Computed values

Calculations on a dilute P solute in A15 Nb3Ge (Pm-3n) with DFT (r2SCAN) yield a solution energy of P of -2.20 eV, a P solution enthalpy at saturation of 0.71 eV and a P-induced volume change per dopant atom of -3.8 Å^3.

With band alignment in G0W0 (on r2SCAN's bands), we obtain for a (0001)-oriented surface of tricalcium phosphate (Ca₃(PO₄)₂) (R3̄m, rhombohedral) (atoms: as cut) an ionization energy (G0W0) of 5.37 eV and an EA (G0W0) of -3.63 eV.

With DFT (r2SCAN), we obtain for Ag₂CuSbTe₄ (I4̄, tetragonal) a shear modulus of 14 GPa and a modulus of elasticity in tension of 39 GPa.

With G0W0 from r2SCAN (with r2SCAN's spin-orbit coupling added), we obtain for Na₃AuSe₂ (R3̄c, rhombohedral) a calculated lowest direct G₀W₀ quasiparticle gap including SOC of 4.24 eV and a calculated Eg,dir − Eg (G0W0+SOC) of 0.56 eV.

Calculations on rock-salt lanthanum monotelluride with DFT-LDA yield a magnetic moment per atom of 0.00 μB per atom.

Calculations on the SnTe₅(111) surface (P2/m, monoclinic) with r2SCAN+rVV10 yield an E_surf of 0.36 J m-2.

With DFT (r2SCAN), we obtain for Lu4MnS7 (Cm) a heat of formation of -2.08 eV per atom.

Calculations on the HgGaAlS₄(100) surface (I4̄, tetragonal) with DFT (r2SCAN) yield an E_surf of 0.53 J m-2.

Calculations on Sc₂BiTe (Pbcm, orthorhombic) with DFT (r2SCAN) yield a surface energy γ of the lowest-energy face in its most stable termination of 0.75 J m-2 and a WF of the most easily formed facet in its most stable termination of 4.15 eV.

With r2SCAN+rVV10, we obtain for In2GeS (I-42d) a magnetic moment per atom of 0.00 μB per atom.

Calculations on HfTi₂N₂ (Immm, orthorhombic) with DFT (PBEsol) yield a V/N of 12.1 Å³ per atom.

With hybrid DFT (HSE06), we obtain for Cs₂Se₃ (Cmc2₁, orthorhombic) a calculated Eg of 1.65 eV.

Calculations on Zr₂Se₂S (C2/m, monoclinic) with DFT (r2SCAN) yield a V/N of 22.2 Å³ per atom.

With DFT (r2SCAN), we obtain for the (100) surface of Sc3ReO (C2/m) an E_surf of 1.39 J m-2.

Calculations on BaV₃O₈ (P2₁/m, monoclinic) with r2SCAN+U+rVV10 yield a heat of formation of -2.66 eV per atom.

With RPBE, we obtain for the HfPtZn₂(010) surface (Cmcm, orthorhombic) (remark: on (010), nearest to Zn) a RPBE activation energy for H₂ dissociation from the gas phase of 0.49 eV and a RPBE transition-state energy for H₂ dissociation of 0.49 eV.

With the study of doping limits (r2SCAN+rVV10, against HSE06's band edges), we obtain for CaHI (P4/nmm) an EC − EF at the n-type doping limit of -0.36 eV and a Fermi-level limit for hole doping, measured upward from the top of the valence band of 1.82 eV.

With DFT (r2SCAN), we obtain for Sr4Sn11TaO16 (P1) a heat of formation of -1.82 eV per atom.

Calculations on interstitial N in Sc5Ni4Si6 (Immm) with DFT (r2SCAN) yield an E_bind (single N interstitial) of 0.70 eV, a lattice volume expansion due to a single nitrogen interstitial of 3.4 Å^3 and a change in total magnetic moment of the cell on adding one N atom of 0.00 μB.

Calculations on Zr₃Ga₃C₅ (P6₃/mmc, hexagonal) with DFT (r2SCAN) yield a K0 of 193 GPa.

Calculations on Bi₃AlSi₆O₁₈ (P3, trigonal) with r2SCANh yield a heat of formation of -2.55 eV per atom.

Calculations on VTeS (C2/m, monoclinic) with r2SCAN+rVV10 yield an energy of exfoliation of 21.8 meV/Å² and an exfoliation energy without dispersion correction of 4.22 meV/Å².

Calculations on calcium orthostannate (Ca₂SnO₄) (Pbam, orthorhombic) with G0W0 from r2SCAN, before the exciton yield a calculated fundamental gap from G0W0 without electron–hole interaction of 5.23 eV.

Calculations on the MnCu₄In(0001) surface (P6₃mc, hexagonal) with DFT (r2SCAN) yield an E_surf of 1.53 J m-2.